Simulation summary

Q: What does r2SCAN+SOC give for VIr8 (I4/mmm)?
A: The electronic density of states near the Fermi level (within about 0.2 eV) is 0.818 states/eV per atom.